Computed values

RuO4 adsorbed on a full inhibitor layer of C6H6 (bound by C6H6 → C6H6*; 2.5 per nm²) on bare ruthenium(0001) (in-plane cell area 1.57 nm²) was studied in optB88-vdW//r2SCAN+rVV10 (remark: not checked against measurements), where its molecular adsorption energy (negative if bound) equals -1.71 eV.
Mo(CO)6 adsorbed on a full inhibitor layer of benzotriazole (bound by benzotriazole + OH* → C6H4N3* + H2O; 2.1 per nm²) on a-SiO2 with a surface OH coverage of 4.1 per nm² (in-plane cell area 1.45 nm²) was studied in rev-vdW-DF2//r2SCAN+rVV10 (remark: not checked against measurements; one patch of a glass that a learned potential made; the slab has a lower form), where its molecular adsorption energy (negative if bound) equals -0.58 eV.
Within HSE06-D3(BJ)//r2SCAN+rVV10, HfCl4 adsorbed on a full inhibitor layer of methanesulfonic acid (bound by MeSO3H + NH2* → CH3SO3* + NH3; 3.4 per nm²), less one molecule per cell, on a-Si3N4 with 4.3 NH2/nm² and 4.3 NH/nm² (in-plane cell area 1.16 nm²) (remark: not checked against measurements; a better pose may have been missed; one patch of a glass that a learned potential made; the slab has a lower form) is found to have a molecular adsorption energy (negative if bound) of -1.34 eV.